DFT results

Q: What does DFT (r2SCAN) give for Nb4MoGe2P (space group I4/mcm, tetragonal)?
A: The V/N is 16 Å³/atom.

Task: estimate the derived from displacements and Berry phases for the dielectric response (r²SCAN) result for hexagonal gadolinium sesquioxide.
Answer: mean wavenumber of the polar vibrational modes 223 cm^-1